Computed values

Within r²SCAN, Li₂S (Pnma) ((100) biaxial strain, ε∥ = -1.5%, ε⊥ = 0) is found to have a strain energy Es of 2.282 meV per atom and an average in-plane normal stress (+ tensile, − compressive) of -1.770 GPa.
Within GGA-PBEsol, MgSc₂Pd₃ (P4/mmm) (uniaxially strained by +2.4% along [110]) is found to have a strain energy Es of 3.962 meV per atom and a uniaxial stress (tension positive) of 3.066 GPa.
ordered Mg₀.₇₅Hg₀.₂₅S (Cmmm) (sheared by +3.6% between the [100] and [010] axes) was studied in SevenNet-l3i5 (machine-learned potential), where its strain energy Es equals 2.746 meV per atom and its σ_shear equals 1.281 GPa.
Al₂BP₃ (I4̄m2) (sheared by +4.5% between the [110] and [001] axes) was studied in GGA-PBEsol, where its strain energy Es equals 7.446 meV per atom and its σ_shear equals 3.081 GPa.